{"formula": "O atom transfer from adsorbed MoOCl4 to the Si-terminated (112) surface of tetragonal MoSi2, leaving MoCl4*", "xc": "RPBE//rev-vdW-DF2", "remark": "this method puts whole depositions too far uphill; the surface itself rearranges", "ΔEr (each adsorbed species calculated separately) [eV]": -0.08}
{"formula": "N dangling bond (backed by two Si) near the interface of Si2N2O on Si(001)", "case": "4.7 Å into the amorphous Si2N2O from interface 2, total charge 0, reaction: N-H + H′2 → N-H′ + HH′", "xc": "HISS", "remark": "one path at one site in one model; not checked against measurements", "Ea (forward) [eV]": 2.96, "reverse barrier [eV]": 2.96, "reaction energy [eV]": 0.00}
{"formula": "wurtzite AlN alloyed with La at 8.33% of the cation sites", "case": "(0001) growth plane, -1% biaxial strain, disorder represented by a single quasi-random Al44La4N48 supercell", "xc": "GGA-PBEsol", "remark": "the same calculation in HSE06 missed its lab check", "theoretical E_gap (counting any defect levels) [eV]": 2.79}
{"formula": "cation-deficient rocksalt AlN with 12.5% Zr and 4.17% compensating vacancies on the cation sublattice", "case": "σ = 0, single SQS configuration, Al40Zr6N48", "xc": "r2SCAN+rVV10", "volume per cation [Å3]": 17.69}
{"formula": "H-covered 2×2 AlN(0001) with adsorbed N adatoms", "case": "reaction Ga(CH3)3(g) + H* → Ga(CH3)2* + CH4(g) (exchange with a surface group; the molecule's C atom bonds to the surface group's H atom, and the rest of the molecule stays on the surface) at a surface N adatom, 1.00 nm² supercell", "xc": "RPBE//r2SCAN+rVV10", "remark": "not checked against measurements", "precursor-state adsorption energy before reaction (negative = bound) [eV]": -0.04, "ΔE_rxn from the separated reactants to the separated products [eV]": -0.53, "energy of the adsorbed products relative to the separated reactants, before desorption [eV]": -0.40, "E_des of the gaseous product [eV]": -0.12}
{"formula": "otherwise H-passivated (110) surface of Si", "case": "band of the Ge-H stretch of GeH bonded to Ge and two Si (one mode per cell) at the reacting site after the step SiH2Cl2(g) → SiHCl2* + H* (at two bonded surface atoms (bare Ge and bare Ge)), 1.3 nm² surface cell", "xc": "rev-vdW-DF2", "remark": "the product may have lower forms", "harmonic vibrational frequency [1/cm]": 1986}
{"formula": "amorphous indium zinc oxide with an atomic In:Zn ratio of 2:1", "case": "O atom (bonded to 3 In and 1 Zn; 3.73 Å from the defect) at an O vacancy holding one H (charge +1; as H on metal; the missing O was bonded to 3 In and 1 Zn; nearest metals Zn at 2.2 Å, In at 2.2 Å, In at 2.3 Å, In at 2.3 Å and Zn at 3.4 Å)", "xc": "r²SCAN", "remark": "not checked against measurements; a learned potential made the glass; without the cell's charged background, about 0.2 eV higher per unit of positive charge; with the core hole its sign may differ", "O 1s binding energy shift without final-state effects, relative to the O average in the defect-free film [eV]": 0.53, "change in the atom's initial-state O 1s binding energy on introducing the defect [eV]": 0.19}
{"formula": "HCl on Cl-precovered Mo(110) (8.9 Cl/nm²)", "case": "supercell area of 1.12 nm²", "xc": "optB88-vdW//rev-vdW-DF2", "remark": "the same calculation in rev-vdW-DF2 missed its lab check on clean surfaces; an adsorbed state may be short-lived; it binds differently on the clean surface", "change in adsorbate binding energy from the clean surface (positive = weakened, negative = strengthened) [eV]": 0.14}
{"formula": "isolated slab with 3 metal-atom layers built from bulk ferroelectric Pca21 Hf0.5Zr0.5O2 in the (111) orientation", "case": "polarization along c, alternating Hf and Zr planes, 1 F⁻ adsorbed on the positive surface and as many O replaced by F on the negative surface per 45 Å² cell", "xc": "r2SCAN+rVV10", "remark": "the same calculation in HSE06 missed its lab check; the k-mesh can miss a band edge", "IP (bulk VBM, P⁺ surface) [eV]": 7.68, "IP (bulk VBM, P⁻ surface) [eV]": 7.30}
{"formula": "wurtzite gallium nitride", "case": "N(i) center, total spin moment of 1 μB in the +2 charge state and 2 μB in the +1 charge state", "xc": "DD-r2SCAN", "remark": "from an extrapolated curve; such barriers missed their lab check, and real ones can be far lower", "classical activation energy for electron capture at charge +2, from the CC diagram [eV]": 0.90}
{"formula": "a single Ru adatom on Ru(0001) with Pb in a quarter of its top layer", "xc": "r2SCAN+rVV10", "remark": "this method missed its lab check on metal adatoms; the adatom is metastable, as it's lower once it enters or rearranges the surface; the program warned about an electronic state; the slab's magnetism may be an artefact; the added element's arrangement is assumed", "energy change on adsorbing an isolated atom on the surface (negative if bound) [eV]": -4.759}
{"formula": "amorphous InGaZnO4 (cooled at 270 K/ps)", "case": "In atom (bonded to 6 O; 3.58 Å from the defect) at an O vacancy (charge +2; the missing O was bonded to 1 In, 1 Ga and 1 Zn; nearest metals Zn at 1.7 Å, In at 2.1 Å, Ga at 2.9 Å, Zn at 3.2 Å and Zn at 3.5 Å)", "xc": "r²SCAN", "remark": "such values missed their lab check, which had only other elements; a learned potential made the glass; includes a lasting rearrangement of the glass", "nuclear quadrupole interaction constant C_Q(¹¹⁵In) [MHz]": 176, "electric-field-gradient (EFG) asymmetry η": 0.40}